- Cu6InP3 in Imm2: r2SCAN+rVV10 heat of formation 0.0 eV per atom
- O2 Pb1 Ti1 in C2/m: r2SCAN+U+rVV10 heat of formation -2.4 eV per atom
- lutetium scandate in P63cm: r2SCAN heat of formation -3.8 eV per atom
- Mn5 Nb2 Ti3 in P4/mmm: r2SCAN maximum local moment m_max 2.30 Bohr magnetons, net magnetization 0.20 T, modulus of the electron spin polarization P(EF) 54 %
- Ag1 Cs1 Cu1 F5 in C2/c: r2SCAN+U+rVV10 average volume per atom 16 Å^3/atom
- Cr2 Cu5 O8 Ti1 in C2/m: r2SCAN+U (remark: the magnetic order is undecided) magnetic moment 0.0 Bohr magnetons per atom
- K2ReCl2F4 in P-1: r2SCAN average volume per atom 20 Å^3/atom
- Ge2 Sb4 Se3 in R-3m: r2SCAN+rVV10 incompressibility 36 GPa